Simulation summary

Compound	Case	Functional	Remark	Result
V_O near the a-Al2O3/a-InGa3Zn2O8 interface	at a depth of 1.2 Å in amorphous Al2O3 from interface 1	DFT-HSE06	one site in one model; one charge is only metastable; a nearby site is lower; a lower state of another sort isn't counted; includes a wider rearrangement of the stack; a lower structure may be missing; this method missed its lab check	(+2/+1) charge transition level above the a-InGa3Zn2O8 VBM 3.53 eV; (+2/0) charge transition level above the a-InGa3Zn2O8 VBM 3.11 eV
O vacancy decorated with 2 F atoms near the amorphous HfO2/amorphous InGa3Zn2O8 interface	at a depth of 2.0 Å in amorphous HfO2 from interface 1	TASK	one site in one model; a metastable level in HSE06; the glass itself may hold the carrier; includes a wider rearrangement of the stack; the same calculation in HSE06 missed its lab check	(+2/+1) charge transition level above the a-InGa3Zn2O8 VBM 0.79 eV